FeNbS3 (P21/m)
functional: r2SCAN+rVV10
crystal density: 4.19 g/cm3
energy above the convex hull of competing phases: 90 meV/atom
cohesive energy: 5.10 eV per atom
electronic DOS g(EF): 0.07 per eV per atom

Bi2Mg3Al2Te3 (Imm2)
functional: DFT-r2SCAN
crystal density: 4.65 g/cm3
energy above the convex hull of competing phases: 38 meV/atom
cohesive energy: 2.97 eV per atom

LuPmO3 (Cm)
functional: DFT-r2SCAN
crystal density: 8.62 g/cm3
energy above the convex hull of competing phases: 30 meV/atom

Ni4H3 (Pm-3m)
functional: DFT-PBE
crystal density: 7.93 g/cm3
energy above the convex hull of competing phases: 20 meV/atom
cohesive energy: 3.70 eV per atom
electronic DOS g(EF): 0.70 per eV per atom

phenacite (beryllium silicate)
functional: DFT-r2SCAN
crystal density: 2.97 g/cm3
energy above the convex hull of competing phases: -15 meV/atom
cohesive energy: 6.39 eV per atom
experimental value: density 3 g/cm³ (phenazite, 298 K)

RbAgNi2F6 (P4/mmm)
functional: r2SCAN+U
crystal density: 5.45 g/cm3

TcRuCl6 (P-31m)
functional: r2SCAN+rVV10
crystal density: 3.64 g/cm3
cohesive energy: 3.57 eV per atom

FePtAu (P4mm)
functional: DFT-r2SCAN
crystal density: 16.40 g/cm3
energy above the convex hull of competing phases: 30 meV/atom
cohesive energy: 4.79 eV per atom
electronic DOS g(EF): 0.54 per eV per atom

Cu2MnSiSe4 (Pc)
functional: r2SCAN+rVV10
crystal density: 5.10 g/cm3
energy above the convex hull of competing phases: 11 meV/atom
cohesive energy: 3.91 eV per atom

B2 NiMn (Pm-3m)
functional: DFT-r2SCAN
crystal density: 7.57 g/cm3
cohesive energy: 4.23 eV per atom
electronic DOS g(EF): 0.506 per eV per atom

Fe3Mn3MgSiP3 (P-6m2)
functional: DFT-PBE
crystal density: 5.90 g/cm3
energy above the convex hull of competing phases: 36 meV/atom
cohesive energy: 4.42 eV per atom
electronic DOS g(EF): 0.62 per eV per atom

NHS2F6 (P1)
functional: rev-vdW-DF2
crystal density: 2.17 g/cm3

Al2Si2O5F4 (Cm)
functional: DFT-r2SCAN
crystal density: 2.86 g/cm3
energy above the convex hull of competing phases: 62 meV/atom
cohesive energy: 6.00 eV per atom

N2S4O4 (P1)
functional: PBE+D3
crystal density: 2.12 g/cm3

BaRb4As2 (Pnma)
functional: r2SCAN+rVV10
crystal density: 3.53 g/cm3
energy above the convex hull of competing phases: 37 meV/atom
cohesive energy: 2.30 eV per atom

KRhC2N2 (Amm2)
functional: DFT-PBEsol
crystal density: 3.24 g/cm3
electronic DOS g(EF): 0.01 per eV per atom

InCo18 (R-3)
functional: DFT-r2SCAN
crystal density: 9.09 g/cm3
cohesive energy: 4.54 eV per atom
electronic DOS g(EF): 0.64 per eV per atom

GaLiRb2F6 (Fm-3m)
functional: DFT-PBE
crystal density: 4.15 g/cm3
energy above the convex hull of competing phases: 15 meV/atom
cohesive energy: 4.08 eV per atom

AuPrGe (P6_3mc)
functional: DFT-PBE
crystal density: 9.71 g/cm3
energy above the convex hull of competing phases: -104 meV/atom
electronic DOS g(EF): 0.27 per eV per atom

Ba3Pt5Ga6 (P-62m)
functional: DFT-r2SCAN
crystal density: 8.79 g/cm3
energy above the convex hull of competing phases: 208 meV/atom
cohesive energy: 4.36 eV per atom
electronic DOS g(EF): 0.67 per eV per atom

PCl9 (C2)
functional: r2SCAN+D4
crystal density: 1.88 g/cm3
energy above the convex hull of competing phases: 12 meV/atom

LiAs2O3Cl (Cm)
functional: r2SCAN+rVV10
crystal density: 3.67 g/cm3
cohesive energy: 4.03 eV per atom

EuLaO2Se (Cmcm)
functional: DFT-PBE
crystal density: 6.56 g/cm3
energy above the convex hull of competing phases: 44 meV/atom
cohesive energy: 5.78 eV per atom
electronic DOS g(EF): 1.61 per eV per atom

Ru2FeTi (Fm-3m)
functional: DFT-PBE
crystal density: 9.12 g/cm3
energy above the convex hull of competing phases: 110 meV/atom
cohesive energy: 6.19 eV per atom
electronic DOS g(EF): 0.94 per eV per atom

Al4MnKRbO9 (C2/m)
functional: r2SCAN+U
crystal density: 3.80 g/cm3
energy above the convex hull of competing phases: 4 meV/atom

I-copper tungsten selenide
functional: r2SCAN+rVV10
crystal density: 6.32 g/cm3
cohesive energy: 4.28 eV per atom

Li10Ge5IrO18 (C2)
functional: DFT-r2SCAN
crystal density: 4.88 g/cm3
cohesive energy: 4.65 eV per atom
electronic DOS g(EF): 0.199 per eV per atom

Ga3Co5 (Immm)
functional: DFT-r2SCAN
crystal density: 8.99 g/cm3
energy above the convex hull of competing phases: 29 meV/atom
cohesive energy: 4.13 eV per atom
electronic DOS g(EF): 0.56 per eV per atom

V2TcSi (P4122)
functional: DFT-r2SCAN
crystal density: 7.34 g/cm3
energy above the convex hull of competing phases: -23 meV/atom
cohesive energy: 5.72 eV per atom
electronic DOS g(EF): 0.56 per eV per atom

K3FeIF5 (P4/m)
functional: r2SCAN+U
crystal density: 2.99 g/cm3
energy above the convex hull of competing phases: 253 meV/atom

Ca2AgSi3 (Fmmm)
functional: DFT-PBE
crystal density: 3.47 g/cm3
energy above the convex hull of competing phases: -66 meV/atom
cohesive energy: 3.80 eV per atom
electronic DOS g(EF): 0.16 per eV per atom

FeCuCl4 (P-42c)
functional: r2SCAN+U
crystal density: 2.90 g/cm3
energy above the convex hull of competing phases: 57 meV/atom